[DFT-r2SCAN] K2Cu3FeS4 (#134): volume = 19.4 Å^3/atom
[DFT-r2SCAN] ScAu2In (Fm-3m): incompressibility = 117 GPa
[DFT-PBE] CoPdP (P-62m): net magnetization = 0.00 μB/atom
[DFT-r2SCAN] Eu6In2HCl (#225): net magnetization = 0.00 μB/atom
[DFT-r2SCAN] RbNaBe2F6 (#4): heat of formation = -3.33 eV/atom
[DFT-PBE] Ca2FeH6 (Fm-3m): D_calc = 2.73 g cm⁻³, decomposition energy ΔEd (compound minus competing phases) = -168 meV per atom, cohesive energy of the solid = 3.03 eV/atom
[DFT-HSE06] BaY2S4 (Cmcm): theoretical Eg (direct) = 2.45 eV
[DFT-r2SCAN] KMgN (#64): volume = 19.9 Å^3/atom
[DFT-r2SCAN] Na5Mn24O48 (#83): heat of formation = -2.05 eV/atom
[r²SCAN+rVV10] GdNiZnGa2Al (Cmcm): net magnetization = 0.00 μB/atom
[r²SCAN+rVV10] rhombohedral AgBiSe2 (R-3m): heat of formation = -0.33 eV/atom; vs expt.: AgBiSe2 (P-3m1): formation enthalpy -94.1 kJ/mol (298 K, EMF)
[DFT-HSE06] KYS2 (P63mc): net magnetization = 0.00 μB/atom
[DFT-r2SCAN] ZrRe2Si6 (I4/mmm): D_calc = 8.36 g cm⁻³, decomposition energy ΔEd (compound minus competing phases) = 179 meV per atom, cohesive energy of the solid = 5.72 eV/atom, electronic DOS g(EF) = 0.28 per eV per atom
[DFT-HSE06] NaAuS2 (P4/mbm): theoretical Eg (direct) = 1.94 eV
[DFT-r2SCAN] MnFeSiN3 (#5): maximum altermagnetic spin splitting = 0.29 eV, average altermagnetic spin splitting = 0.064 eV, energy by which the lowest altermagnetic ordering is favored over its best non-AM competitor = 0.0 meV per magnetic atom
[DFT-PBE] NbPtSi (#62): heat of formation = -0.81 eV/atom